## monoclinic SrAg2Te2 (C2/c, monoclinic)
r2SCAN+D3(BJ)-ATM results
hole effective mass m_h* harmonically averaged over directions: 0.445 m_e

## KMnCl3 (P4/mbm)
BLYP results
remark: not the ground state; doubtful
hole effective mass m_h* harmonically averaged over directions: 0.819 m_e